Simulation summary

When a surface Rh atom (bonded to 9 Rh, and to Al of the adsorbate; level with the adsorbate-free surface's top heavy atom) beside intact adsorbed AlMe2Cl on bare Rh(111) slab (coverage 1.01 per nm²) is calculated with PBEsol ΔSCF on r2SCAN+rVV10 geometries (remark: its lab check passed, but had no case like this; partly dissociated, with a bond stretched by over 18%; at best metastable, as a reacted form is lower), the core-level Rh 3d5/2 binding energy (from the Fermi level, calibrated to one measured line) is 306.79 eV and the core-level Rh 3d5/2 binding-energy shift (relative to the substrate's own line) is -0.42 eV.